Computed values

r2SCAN predicts that W at the Σ11 (113)[11̄0] symmetric tilt grain boundary in bcc Mo (Mo-site substitution, d = 2.8 Å from the GB plane, GB area per solute 0.99 nm²) (remark: this method missed its lab check) has a solute binding energy relative to a substitutional site in bulk Mo, negative if bound of 0.03 eV.